Calculated properties

According to r2SCAN, tetragonal BaTiNiAs2 (barium titanium nickel arsenide) in I-4m2, No. 119 has a cell parameter a of 4.020 angstrom, a cell length c of 13.47 angstrom, a mass density of 6.007 g/cm^3, a mean nearest-neighbour (NN) spacing of 2.661 angstrom and a minimum atomic pair distance r_min of 2.466 angstrom.
According to r2SCAN, As substituting for Sb (next to 4 Ga and 2 Sb) in In2Ga3Sb5 in F222 (1 in 15) has a cell parameter a of 3.156 angstrom, a b-axis lattice constant of 7.892 angstrom, a cell length c of 39.81 angstrom, a mean dopant-site bond length (CN = 6) of 2.836 angstrom and a change in cell volume per atom of -1.322 %.
At the r2SCAN level, a Sn_In center (site 2 of 2) in trigonal Ca9In3O2 (calcium indium oxide) in P-3m1, No. 164 (substituted fraction x = 1/6) shows a cell parameter a of 6.984 angstrom, a cell length c of 8.536 angstrom, a mean dopant-site bond length (CN = 12) of 3.484 angstrom and a change in cell volume per atom of -0.625 %.
According to PBEsol, a Pt_Au center (site 4 of 4) in triclinic Ca-Au-Sn compound Ca2Au8Sn in P-1, No. 2 (substituted fraction x = 1/24) has a cell parameter a of 4.954 angstrom, a b-axis lattice constant of 5.664 angstrom, a cell length c of 8.426 angstrom, a mean dopant-site bond length (CN = 9) of 2.825 angstrom and a change in cell volume per atom of -0.449 %.
At the r2SCAN level, an Ir_Co center in orthorhombic Sc-Co-Al compound Sc3CoAl5 in Amm2, No. 38 (substituted fraction x = 1/4) shows a cell parameter a of 4.248 angstrom, a b-axis lattice constant of 11.85 angstrom, a cell length c of 6.343 angstrom, a mean dopant-site bond length (CN = 6) of 2.509 angstrom and a change in cell volume per atom of 0.927 %.
According to r2SCAN, an Al_Pd center (4-fold site) in hexagonal GePd2 (dopant: Al, 8.33%) has a cell parameter a of 7.038 angstrom, a cell length c of 3.160 angstrom, a mean dopant-site bond length (CN = 4) of 2.635 angstrom and a change in cell volume per atom of 0.300 %.
According to r2SCAN, a N_S center in rhombohedral CdHgSTe in R3m, No. 160 (substituted fraction x = 1/7) has a cell parameter a of 4.344 angstrom, a cell length c of 21.68 angstrom, a mean dopant-site bond length (CN = 4) of 2.205 angstrom and a change in cell volume per atom of -3.322 %.
At the r2SCAN level, tetragonal Rh-Ni compound Rh4Ni in I4/m, No. 87 shows a cell parameter a of 5.926 angstrom, a cell length c of 3.741 angstrom, a mass density of 11.89 g/cm^3, a mean nearest-neighbour (NN) spacing of 2.631 angstrom and a minimum atomic pair distance r_min of 2.628 angstrom.